Simulation summary

| Compound | System | Functional | Result |
|---|---|---|---|
| transition state no. 3 for aqueous Si-Ge bond cleavage of the SiGe cluster model SiH2(OH)-GeH3 by HF2⁻ together with a NH4⁺ ion | 3 further explicit waters, etchant at 1 mol/L, its parts already together, associative path; at this point: 3 H transfers | ωB97M-V/SMD//B3LYP-D4 | intrinsic atomic orbital charge on the central Si 1.41 e; intrinsic atomic orbital charge on the leaving Ge -0.12 e |
| TS3 structure for aqueous F⁻ cleavage of the Si-Sn bond of the SiGeSn cluster model SiH2(OH)-SnH3 | 3 further explicit waters, etchant at 1 mol/L, associative path; at this point: H transfer | ωB97M-V/SMD//B3LYP-D4 | intrinsic atomic orbital charge on the central Si 1.42 e; intrinsic atomic orbital charge on the leaving Sn 0.17 e |
| third intermediate in the aqueous cleavage of the Si-Si bond of SiH2-SiH2 in the ring SiH2(SiH2)5 (a cluster model of amorphous silicon) by F⁻ | 3 further explicit waters, etchant at 1 mol/L, associative path; at this point: with the bond broken and a new group on the center | ωB97M-V/SMD//B3LYP-D4 | intrinsic atomic orbital charge on the central Si 0.91 e; intrinsic atomic orbital charge on the leaving Si -0.35 e |
| second intermediate in the aqueous cleavage of the Si-Si bond of Si(OH)3-SiH2SiH3 (a cluster model of silicon) by F⁻ | 3 further explicit waters, etchant at 1 mol/L, associative path; at this point: with the bond broken and a new group on the center | ωB97M-V/SMD//B3LYP-D4 | intrinsic atomic orbital charge on the central Si 1.98 e; intrinsic atomic orbital charge on the leaving Si -0.34 e; Si-F Wiberg bond order (new bond) 0.61 |
| second transition state in the aqueous cleavage of the Si-Si bond of SiH(OH)-Si on an edge of a ten-atom cage cut from silicon and capped with H, as on a (100) face (a cluster model of silicon) by water (helped by NH3) | 3 further explicit waters, etchant at 1 mol/L, direct path with no adduct; at this point: H transfer | ωB97M-V/SMD//B3LYP-D4 | intrinsic atomic orbital charge on the central Si 1.22 e; intrinsic atomic orbital charge on the leaving Si -0.17 e |
| first transition state in the aqueous cleavage of the Si-Ge bond of Si(GeH3)(OH)2-GeH3 (a cluster model of SiGe) by HF with HCl | 3 further explicit waters, etchant at 1 mol/L, its parts already together, associative path; at this point: Si-F forms and H transfer | ωB97M-V/SMD//B3LYP-D4 | intrinsic atomic orbital charge on the central Si 1.08 e; intrinsic atomic orbital charge on the leaving Ge 0.20 e |
| the intermediate in the aqueous cleavage of the Si-Ge bond of SiH3-GeH3 (a cluster model of SiGe) by water (helped by NH3) | 3 further explicit waters, etchant at 1 mol/L, direct path with no adduct; at this point: with the bond broken and a new group on the center | ωB97M-V/SMD//B3LYP-D4 | intrinsic atomic orbital charge on the central Si 1.02 e; intrinsic atomic orbital charge on the leaving Ge -0.35 e; Si-O Wiberg bond order (new bond) 0.73 |
| second intermediate in the aqueous cleavage of the Si-C bond of Si(OH)3-CH3 (a cluster model of a low-k organosilicate) by acid hydrolysis with H3O⁺ | 2 further explicit waters, etchant at 1 mol/L, dissociative path; at this point: with the bond broken and nothing in its place | ωB97M-V/SMD//B3LYP-D4 | intrinsic atomic orbital charge on the central Si 1.97 e; intrinsic atomic orbital charge on the leaving C -0.67 e |
| third transition state along the aqueous OH⁻ etching pathway of silicon, modeled as Si-Si bond cleavage in the SiH(SiH3)2-SiH3 cluster | 2 further explicit waters, etchant at 1 mol/L, associative path; at this point: H transfer | ωB97M-V/SMD//B3LYP-D4 | intrinsic atomic orbital charge on the central Si 0.69 e; intrinsic atomic orbital charge on the leaving Si -0.03 e |
| TS3 structure for aqueous F⁻ cleavage of the Si-Ge bond of the SiGe cluster model Si(GeH3)(OH)2-GeH3 | 4 further explicit waters, etchant at 1 mol/L, associative path; at this point: H transfer | ωB97M-V/SMD//B3LYP-D4 | intrinsic atomic orbital charge on the central Si 1.60 e; intrinsic atomic orbital charge on the leaving Ge -0.11 e |
| second transition state in the aqueous cleavage of the Si-Ge bond of SiH2-Ge on an edge of a ten-atom cage cut from silicon and capped with H, as on a (100) face, with Si elsewhere (a cluster model of SiGe) by water | 3 further explicit waters, in pure water, direct path with no adduct; at this point: 2 H transfers | ωB97M-V/SMD//B3LYP-D4 | intrinsic atomic orbital charge on the central Si 0.88 e; intrinsic atomic orbital charge on the leaving Ge -0.27 e |
| second intermediate in the aqueous cleavage of the Si-Si bond of Si(SiH3)(OH)2-SiH3 (a cluster model of silicon) by F⁻ | 4 further explicit waters, etchant at 1 mol/L, associative path; at this point: with the bond broken and a new group on the center | ωB97M-V/SMD//B3LYP-D4 | intrinsic atomic orbital charge on the central Si 1.59 e; intrinsic atomic orbital charge on the leaving Si -0.24 e; Si-F Wiberg bond order (new bond) 0.60 |